DFT results

With DFT (r2SCAN), we obtain for Sr3Cu2O4 (space group P4/mmm) a ρ of 5.14 g cm⁻³, a formation energy with respect to competing phases of 199 meV/atom and a cohesive energy per atom of 4.73 eV atom⁻¹.
Calculations on CeTiGe2 (space group Cmcm) with DFT (r2SCAN) yield a ρ of 6.31 g cm⁻³, a formation energy with respect to competing phases of 147 meV/atom, a cohesive energy per atom of 4.75 eV atom⁻¹ and a density of states at the Fermi level of 0.66 per eV per atom.
With DFT (r2SCAN), we obtain for CrMn7BeAl3B8 (space group Pmm2) a ρ of 5.50 g cm⁻³, a formation energy with respect to competing phases of 46 meV/atom and a density of states at the Fermi level of 0.44 per eV per atom.
With DFT (PBEsol), we obtain for FeB3 (space group P21/m) a ρ of 5.14 g cm⁻³, a formation energy with respect to competing phases of 25 meV/atom and a density of states at the Fermi level of 0.04 per eV per atom.
With r2SCAN+rVV10, we obtain for NiCu2GeP4 (space group P21) a ρ of 5.07 g cm⁻³, a formation energy with respect to competing phases of 51 meV/atom, a cohesive energy per atom of 4.12 eV atom⁻¹ and a density of states at the Fermi level of 0.17 per eV per atom.
With DFT (r2SCAN), we obtain for Nb3N2 (space group C2/m) a ρ of 8.23 g cm⁻³, a formation energy with respect to competing phases of 26 meV/atom, a cohesive energy per atom of 6.92 eV atom⁻¹ and a density of states at the Fermi level of 0.32 per eV per atom.
With r2SCAN+rVV10, we obtain for MgHgGe (space group Pnma) a ρ of 7.91 g cm⁻³, a formation energy with respect to competing phases of 218 meV/atom, a cohesive energy per atom of 2.16 eV atom⁻¹ and a density of states at the Fermi level of 0.23 per eV per atom.
Calculations on LiMg2VNi2 (space group I41/amd) with DFT (r2SCAN) yield a ρ of 4.11 g cm⁻³, a formation energy with respect to competing phases of 55 meV/atom, a cohesive energy per atom of 3.25 eV atom⁻¹ and a density of states at the Fermi level of 0.45 per eV per atom.
Calculations on CuScO (space group P3) with DFT (r2SCAN) yield a ρ of 5.25 g cm⁻³, a formation energy with respect to competing phases of 114 meV/atom, a cohesive energy per atom of 5.72 eV atom⁻¹ and a density of states at the Fermi level of 0.26 per eV per atom.
Calculations on rock salt CaSe with DFT (r2SCAN) yield a ρ of 3.78 g cm⁻³ and a cohesive energy per atom of 4.63 eV atom⁻¹. When it is measured, the density is 3.82 g/cm³ and the cohesive energy is 191 kcal/mol, or 4.14 eV per atom (298 K).
Calculations on 2H-BaMnO3 (space group P63/mmc) with DFT (r2SCAN) yield a ρ of 5.88 g cm⁻³ and a cohesive energy per atom of 5.38 eV atom⁻¹. Measurements on BaMnO3 (β, hexagonal, P63/mmc) find a density of 6.11 g/cm³ (X-ray density).
Calculations on CrSn2O6 (space group P42/mnm) with r2SCAN+U+rVV10 yield a ρ of 6.39 g cm⁻³ and a formation energy with respect to competing phases of 59 meV/atom.
With DFT (r2SCAN), we obtain for TaNbSi2N6 (space group Pm) a ρ of 5.90 g cm⁻³, a formation energy with respect to competing phases of 82 meV/atom and a cohesive energy per atom of 6.39 eV atom⁻¹.
Calculations on CrZr2AsSe4 (space group P3m1) with r2SCAN+rVV10 yield a ρ of 5.61 g cm⁻³, a formation energy with respect to competing phases of 28 meV/atom, a cohesive energy per atom of 4.95 eV atom⁻¹ and a density of states at the Fermi level of 0.16 per eV per atom.
Calculations on Fe4AlGeO8 (space group Cm) with DFT (r2SCAN) yield a ρ of 5.14 g cm⁻³, a formation energy with respect to competing phases of 58 meV/atom and a cohesive energy per atom of 5.35 eV atom⁻¹.
With r2SCAN+U, we obtain for VO2 (space group Pmn21) a ρ of 4.65 g cm⁻³ and a formation energy with respect to competing phases of 5 meV/atom. As measured, VO2 (P21/c) has a density of 4.65 g/cm³ (specific gravity).
Calculations on SrBiCdFeO6 (space group Pc) with r2SCAN+U yield a ρ of 7.32 g cm⁻³ and a formation energy with respect to competing phases of 37 meV/atom.
With r2SCAN+rVV10, we obtain for GeNb2O7 (space group P21/c) a ρ of 5.68 g cm⁻³, a formation energy with respect to competing phases of 73 meV/atom and a cohesive energy per atom of 6.30 eV atom⁻¹.
With r2SCAN+rVV10, we obtain for W3Se5S5 (space group P21) a ρ of 6.22 g cm⁻³, a formation energy with respect to competing phases of 23 meV/atom and a cohesive energy per atom of 4.74 eV atom⁻¹.
Calculations on Mn3SnN (space group Cmcm) with DFT (r2SCAN) yield a ρ of 6.76 g cm⁻³, a formation energy with respect to competing phases of 24 meV/atom, a cohesive energy per atom of 3.85 eV atom⁻¹ and a density of states at the Fermi level of 0.25 per eV per atom.
Calculations on IrTaNbO7 (space group P1) with r2SCAN+rVV10 yield a ρ of 8.32 g cm⁻³, a formation energy with respect to competing phases of 89 meV/atom and a cohesive energy per atom of 6.59 eV atom⁻¹.
With r2SCAN+rVV10, we obtain for YBiO (space group P4/mmm) (spin polarisation off) a ρ of 8.00 g cm⁻³, a cohesive energy per atom of 5.69 eV atom⁻¹ and a density of states at the Fermi level of 0.202 per eV per atom.
Calculations on Ti2Nb3C (space group P-1) with DFT (r2SCAN) yield a ρ of 6.87 g cm⁻³, a formation energy with respect to competing phases of 24 meV/atom, a cohesive energy per atom of 6.40 eV atom⁻¹ and a density of states at the Fermi level of 0.96 per eV per atom.
With DFT (PBEsol), we obtain for CrSi2 (space group I4/mmm) a ρ of 5.16 g cm⁻³, a formation energy with respect to competing phases of -158 meV/atom and a density of states at the Fermi level of 0.10 per eV per atom. Experiment gives CrSi2 (P6222) a density of 4.99 g/cm³ (298 K, X-ray density).